Calculated properties

1. OH-terminated α-cristobalite SiO₂(101) with 4.9 single Si-OH groups per nm², band of the antisymmetric C-H stretch of CH3 bonded to N (the lower in wavenumber of 2 such; 5 modes per cell) at the reacting site after the step O-SiMe3* + ZrCp(NMe2)3 → O-Zr(C5H5)(NMe2)2* + SiMe3(NMe2) (earlier: SiMe3(NMe2) binds at O-H and loses NMe2 as HNMe2), cell area 1.6 nm²: r2SCAN+rVV10 (remark: such values missed their lab check in r2SCAN+rVV10; the product may have lower forms) lowest harmonic normal-mode frequency within the band 2990 1/cm, ω_harm (highest mode of the band) 3024 1/cm